{"formula": "tetragonal MoSi2", "sg": "I4/mmm", "case": "bismuth diffusion via vacancies, Si-substitutional, in a pair with V_Si, rich limits at Δμi = 0 or zero vacancy formation energy, whichever is reached first, without other compounds", "xc": "PBEsol on r2SCAN geometries", "remark": "the same calculation in r2SCAN missed its lab check; may not be converged with the cell's size; diffusion in real samples may be far faster", "activation energy of diffusion with equilibrium vacancies (Mo-rich) [eV]": 1.65, "activation energy of diffusion with equilibrium vacancies (Si-rich) [eV]": 2.55}
{"formula": "tetragonal IrO2", "sg": "P42/mnm", "case": "titanium diffusion via vacancies, Ir-substitutional, in a pair with V_Ir, rich limits at Δμi = 0 or zero vacancy formation energy, whichever is reached first, without other compounds", "xc": "PBEsol on r2SCAN geometries", "remark": "the same calculation in r2SCAN missed its lab check; a lower path may be missing; diffusion in real samples may be far faster", "activation energy of diffusion with equilibrium vacancies (Ir-rich) [eV]": 7.57, "activation energy of diffusion with equilibrium vacancies (O-rich) [eV]": 4.92}
{"formula": "cubic RuTi", "sg": "Pm-3m", "case": "lithium diffusion via vacancies, Ru-substitutional, in a pair with V_Ru, rich limits at Δμi = 0 or zero vacancy formation energy, whichever is reached first, without other compounds", "xc": "optB86b-vdW on r2SCAN geometries", "remark": "the same calculation in r2SCAN missed its lab check; an upper bound; diffusion in real samples may be far faster", "activation energy of diffusion with equilibrium vacancies (Ru-rich) [eV]": 6.66, "activation energy of diffusion with equilibrium vacancies (Ti-rich) [eV]": 5.14}
{"formula": "hexagonal NbSi2", "sg": "P6222", "case": "tungsten diffusion via vacancies, Nb-substitutional, in a pair with V_Nb, rich limits at Δμi = 0 or zero vacancy formation energy, whichever is reached first, without other compounds", "xc": "optB86b-vdW on r2SCAN geometries", "remark": "the same calculation in r2SCAN missed its lab check; diffusion in real samples may be far faster", "activation energy of diffusion with equilibrium vacancies (Nb-rich) [eV]": 8.64, "activation energy of diffusion with equilibrium vacancies (Si-rich) [eV]": 7.04}